Simulation summary

[HSE06 on r²SCAN geometries] amorphous indium zinc oxide with an atomic In:Zn ratio of 1:3, In atom (bonded to 6 O; 2.21 Å from the defect) at an O vacancy (charge +2; the missing O was bonded to 4 In; nearest metals In at 2.2 Å, In at 2.5 Å, In at 2.6 Å, In at 2.6 Å and Zn at 2.9 Å) (remark: such values missed their lab check, which had only other elements; a learned potential made the glass): ¹¹⁵In quadrupolar coupling constant C_Q = 335 MHz
[r²SCAN+rVV10] cluster of 6 Mo atoms on the bare NiAl(110) surface, unreacted on the surface (remark: this method missed its lab check; a larger cell may hold a lower, longer shape): energy of the heaped or upright form less the flat-lying form = 0.57 eV
[scalar-relativistic CCSD(T)] pair of neutral Hf and Au atoms in vacuum, ΔE = E_pair − ΣE_atom, lowest electronic state identified (remark: not checked against measurements): pair potential V(r) at r = 0.45 Å = 7525.8 eV, pair potential V(r) at r = 0.9 Å = 492.1 eV, pair potential V(r) at r = 1 Å = 297.7 eV
[r²SCAN+rVV10] a-Al₂O₃, one He atom, TS geometry, diffusion bottleneck of a single cell, ring with 5 Al and 5 O, center 1.58 Å from the nearest atom of the guest-free host, shortest contact d(He–Al) = 1.74 Å (remark: a learned potential made the glass; bonds of the glass change): Bader effective charge of helium = -0.06 e, maximum host-atom displacement = 0.67 Å, strain energy stored in the glass = 0.50 eV, residual network strain energy once the penetrant is removed = 0.18 eV
[r²SCAN+rVV10] atomic O on H/Ge(111) with a single H bonded to each top Ge atom, areal density of adsorbates: 0.80 nm⁻² (remark: at best metastable, as a reacted form is lower in r2SCAN+rVV10; a bond of the surface opens): substrate deformation energy E_def,sub = 1.37 eV, E_int between the deformed adsorbate and surface = -5.96 eV, E_c^nl contribution to E_ads = -0.08 eV, zero-point energy change upon adsorption (ΔZPE) = 0.08 eV, highest harmonic vibrational frequency of the adsorbate = 806 cm^-1
[LAK on r²SCAN geometries] amorphous InGaZnO4 of low density (5.24 g/cm³), Zn atom (bonded to 4 O; 3.24 Å from the defect) at an O vacancy holding one H (charge +1; as H on metal; the missing O was bonded to 1 In, 1 Ga and 1 Zn; nearest metals Ga at 1.5 Å, Zn at 2.4 Å, In at 3.3 Å, Zn at 3.4 Å and Zn at 3.4 Å) (remark: such values missed their lab check; a learned potential made the glass): ⁶⁷Zn quadrupolar coupling constant C_Q = 28.4 MHz
[DFT-HSE06] beta-Ga2O3 [C2/m], N on O's site, on the O site with 4 Ga neighbours at a mean 2.01 Å, net spin 1 μB at charge 0 and 0 μB at charge -1, in a metastable form at charge 0 (remark: the host also self-traps holes; such energies were too low in their lab check): classical (Franck-Condon) emission energy for radiative hole capture at charge -1 = 0.50 eV, vertical photoionisation energy for hole release from charge state 0 = 3.27 eV
[ωB97X-D3(BJ)] gaseous Nb(CH3N(CH3)NH)F4: electric dipole magnitude = 6.62 D
[DFT-PBEsol] a 4-atom Au cluster on bare β-Si3N4(0001), unreacted with the surface (remark: the same calculation in r2SCAN+rVV10 missed its lab check; the surface is metastable, as it has a lower form; the flat form isn't level): energy of the heaped or upright form less the flat-lying form = -0.08 eV
[CCSD(T)//ωB97X-D3(BJ)] gas-phase dissociation Sb(NMe2) → Sb + NMe2 (remark: not checked against measurements; a ground state's spin is unsure): BDE(0 K) = 1.80 eV
[harmonic transition-state theory on optB88-vdW//rev-vdW-DF2] reaction MoCp(CO)* → Mo(Cp)* + CO* on Mo(110) (remark: the same calculation in rev-vdW-DF2 missed its lab check on barriers): base-10 logarithm of the per-site reverse rate constant in s⁻¹ at 300 °C and unit coverages = 9.3
[harmonic transition-state theory on optB88-vdW//rev-vdW-DF2] CH₂CHCHCO* + O* → CHCHCHCO* + OH* step on the (211) surface of Rh (remark: the same calculation in rev-vdW-DF2 missed its lab check on barriers): log₁₀(k_1/s⁻¹), forward step, per site with θ = 1 for each adsorbed reactant, T = 200 °C = -0.3, log₁₀(k_1/s⁻¹), forward step, per site with θ = 1 for each adsorbed reactant, T = 300 °C = 1.9, log₁₀(k_1/s⁻¹), forward step, per site with θ = 1 for each adsorbed reactant, T = 400 °C = 3.5, base-10 logarithm of the per-site reverse rate constant in s⁻¹ at 300 °C and unit coverages = 0.6
[DFT-r2SCAN] fcc-Ir(111)/hcp-Ru(0001)/fcc-Ir(111) with a 4-atomic-layer Ru film, bottom → top, strain ε_max = 0.4%, 0° between close-packed rows, aligned leads (remark: an idealized interface): net Bader charge of the lower Ir normalized to interface area = -1.8 e/nm², areal Bader charge density of the Ru = 3.7 e/nm², top Ir net Bader charge per unit interface area = -1.8 e/nm²
[HSE06 ΔSCF on r²SCAN+rVV10 geometries] α-cristobalite SiO2(101) with 4.9 Si-CH3 per nm², surface Si atom (bonded to 3 O, and to O of the adsorbate; 2.1 Å below the adsorbate-free surface's top heavy atom) beside reacted acetylacetone (enol) (turned into C6H11O2 (with CH3 from the slab, on Si)), coverage 0.61 per nm² (remark: its lab check passed, but had no case like this; other products may be lower): Si 2p3/2 XPS peak position on a binding-energy scale zeroed at the adsorbate-free surface's vacuum level and calibrated with one measured line = 107.58 eV, Si 2p3/2 relative binding energy (substrate line set to zero) = 0.12 eV
[DFT (LDA)] wurtzite AlN alloyed with Sc at 16.7% of the cation sites, unstressed, one Al₄₀Sc₈N₄₈ SQS, +P to −P along the lowest unconstrained path located, 48 f.u. switched (remark: not checked against measurements): ΔE_sw (switching barrier) = 76.4 meV per formula unit
[DFT-r2SCAN] (Ca, Hf)-codoped w-AlN with Ca on 8.33% and Hf on 8.33% of cation sites, film orientation (0001), +2% biaxial strain, Al₄₀Ca₄Hf₄N₄₈ simulation cell, one quasi-random structure (remark: not checked against measurements): open-circuit LA velocity along c, v_L^D = 8.57 km s⁻¹
[r²SCAN+rVV10] 6-cation-layer rutile (P42/mnm) TiO₂(101) slab in vacuum, both faces substituted, each with 2 × (NH instead of O) per 50 Å², 2×1 cell (remark: not checked against measurements): ECoN in cation layer 1 from the surface (mean of both sides) = 4.6, ECoN in cation layer 2 from the surface (mean of both sides) = 5.4, ECoN in cation layer 3 from the surface (mean of both sides) = 5.9
[CCSD(T)//ωB97X-D3(BJ)] gas-phase dissociative ionization e⁻ + InH(OiPr) → InH⁺ + OiPr + 2 e⁻ (remark: not checked against measurements): 0 K thermochemical threshold energy = 9.97 eV
[rev-vdW-DF2 with HSE06 band edges] cuprite (red copper oxide), N on the O site (NO), atoms exchanged with reservoirs of the pure elements (remark: not checked against measurements): defect formation energy at mid-gap = 2.61 eV, thermodynamically stable charge state at E_F = E_VBM + E_g/2 = -1 e
[optB88-vdW//rev-vdW-DF2] reaction Cu(acac)2* + H* → Cu(acac)* + Hacac* on Al-terminated θ-CuAl2(001), Hacac: acetylacetone (enol), acac: acetylacetonate (remark: the same calculation in rev-vdW-DF2 missed its lab check; a bond is so stretched that an adsorbate may be little more than its pieces; the barrier may be far too high, as the path may not begin at the reactant's lowest pose): energy barrier measured from the isolated adsorbed reactants = 2.24 eV
[RPBE//rev-vdW-DF2] reaction Ti(CH3)* → Ti* + CH3* on Si-terminated C54-TiSi2(111): reaction barrier measured from the adsorbed reactant = 0.39 eV
[rev-vdW-DF2 with HSE06 band edges] tetragonal PbTiO3 [P4mm], Sb on Ti's site, with the pure elements as reservoirs (remark: not checked against measurements): defect formation energy at mid-gap = 6.04 eV, thermodynamically stable charge state at E_F = E_VBM + E_g/2 = 1 e
[HISS] H interstitial in amorphous In-Ga-Zn-O (In:Ga:Zn = 1:1:2), site-averaged (remark: a learned potential made the glass; not checked against measurements; some of its traps are shallow in r2SCAN, and may ionise in a larger cell): ΔE(hydride → OH beside 2 trapped e⁻, q = -1) = -0.24 eV
[DFT (LDA)] superlattice of alternating (111) layers of perovskite SrTiO₃ and CaZrO₃, 2 and 2 cation planes in turn, stress-free, space group R3, pseudocubic axes a ≤ b ≤ c (remark: the same calculation in PBEsol on the r2SCAN+rVV10 structure missed its lab check): high-frequency dielectric constant along a = 5.16, high-frequency dielectric constant along b = 5.16, optical permittivity ε_∞ along c = 5.17
[RPBE//rev-vdW-DF2] Ti(C₂H₅)Br₃* → TiBr₃* + C₂H₅* on Al-terminated γ-TiAl(110) (remark: this method puts whole depositions too far uphill; may include the slab's own magnetism): reaction energy with each species adsorbed separately = -0.05 eV
[ωB97M-V/SMD//B3LYP-D4 with no outer waters] aqueous conversion of [Ni(C3H5O3)(H2O)4]⁺ (octahedral, triplet, ligand bound by 1 alcohol OH and 1 carboxyl O, protonated at coordinated alcohol O) to [Ni(C3H5O3)(H2O)5]⁺ (octahedral, triplet, ligand bound by 1 carboxyl O, protonated at alcohol O), balanced by liquid water; ligand, in any protonation state: L-lactate (remark: not checked against measurements): standard Gibbs energy change at 25 °C = 8.7 kJ mol⁻¹
[DFT-HSE06] orthorhombic HfSb [Cmcm], structure optimized with r2SCAN, axes chosen so that c > b > a: ballistic conductance per unit area across the (001) plane = 0.271 ×10¹⁵ S/m², ballistic conductance per unit area across the (100) plane = 0.282 ×10¹⁵ S/m², ballistic conductance per unit area across the (010) plane = 0.240 ×10¹⁵ S/m², ballistic conductance per unit area across the (110) plane = 0.274 ×10¹⁵ S/m², ballistic conductance per unit area across the (101) plane = 0.279 ×10¹⁵ S/m², ballistic conductance per unit area across the (011) plane = 0.260 ×10¹⁵ S/m²
[r²SCAN-D4/SMD//B3LYP-D4 with no outer waters and a literature proton hydration energy] aqueous half-reaction [IrCl5(H2O)]⁻ + e⁻ ⇌ [IrCl5(H2O)]²⁻ (remark: the same calculation in ωB97M-V/SMD missed its lab check; the method's mean absolute error on like measurements is 0.26 V): E°_red (vs. SHE) = 0.54 V
[scalar-relativistic Hartree-Fock] pair of neutral Li and Se atoms in vacuum, ΔE = E_pair − ΣE_atom, lowest electronic state identified (remark: not checked against measurements): pair potential V(r) at r = 1.4 Å = 4.965 eV, pair potential V(r) at r = 1.5 Å = 2.888 eV, pair potential V(r) at r = 1.6 Å = 1.426 eV, pair potential V(r) at r = 1.8 Å = -0.450 eV, pair potential V(r) at r = 2 Å = -1.477 eV
[PW6B95-D3(BJ)//ωB97X-D3(BJ)] gas-phase reaction Ti(N(CH3)2)4 + Si(NH2)4 → Ti(NHSi(NH2)3)(N(CH3)2)3 + HN(CH3)2, second reactant: a molecular model of an amino group; surface modeled: silicon nitride (remark: not checked against measurements; another of the model's groups binds in the highest saddle, which may lie too low): Δ‡H at 298 K (singlet PES, referenced to separated reactants) = 22.8 kJ mol⁻¹
[DFT-r2SCAN] N-vacancy defect near the interface between Al₂O₃ and GaN(0001), 6.2 Å into the GaN from interface 2, the N face, (000-1), of GaN against Al2O3, total charge +1, reaction: the N vacancy + H2 → 2 H on its cations (remark: one path at one site in one model; only H's modes are counted; not checked against measurements): zero-point energy of the transition state minus that of the reactant state, with hydrogen = -0.088 eV, forward-barrier shift from zero-point motion with deuterium = -0.063 eV, change in reverse barrier height due to zero-point energy, H case = -0.024 eV, ΔZPE of the reverse barrier with deuterium = -0.017 eV, ZPE correction to ΔE_rxn with ordinary hydrogen (protium) = -0.064 eV, zero-point energy contribution to ΔE of reaction, with deuterium = -0.045 eV
[LAK on r²SCAN geometries] In-Ga-Zn oxide (amorphous, 10:1:1 metal atomic ratio), In atom (bonded to 7 O; to 6 O without the defect; 3.61 Å from the defect) at interstitial H (charge +1; as a hydroxyl; nearest metals In at 2.6 Å, In at 2.7 Å, In at 2.8 Å, Ga at 3.0 Å and In at 3.2 Å) (remark: such values missed their lab check, which had only other elements; a learned potential made the glass): ¹¹⁵In quadrupolar coupling constant C_Q = 147 MHz